Calculations on a Zn atom (neighbours O at 1.92, 1.93 and 2.12 Å; H at 1.63 Å; nearest metal Ga at 3.03 Å; 1.63 Å from the defect) at interstitial H (charge -1; as H on metal; nearest metals Zn at 1.6 Å, In at 1.8 Å, In at 3.4 Å, In at 3.4 Å and Zn at 3.4 Å) in amorphous InGaZnO4 (cooled at 3 K/ps) with r2SCAN ΔSCF (remark: not checked against measurements; a learned potential made the glass; usually not the lowest form at this charge; includes a lasting rearrangement of the glass; without the cell's charged background, about 0.2 eV higher per unit of positive charge) yield a Zn 2p chemical shift in binding energy, referenced to the average of all Zn sites in the defect-free film of -0.18 eV.
With r2SCAN ΔSCF, we obtain for a Zn atom (neighbours O at 1.90, 1.92, 2.02 and 2.15 Å; nearest metal Zn at 2.92 Å; 2.46 Å from the defect) at interstitial H (charge +1; as a hydroxyl; nearest metals Zn at 2.3 Å, Zn at 2.5 Å, Ga at 2.5 Å, In at 2.9 Å and Ga at 3.0 Å) in amorphous In-Ga-Zn oxide (In:Ga:Zn = 1:1:2) (remark: not checked against measurements; a learned potential made the glass; without the cell's charged background, about 0.2 eV higher per unit of positive charge) a Zn 2p chemical shift in binding energy, referenced to the average of all Zn sites in the defect-free film of 0.34 eV.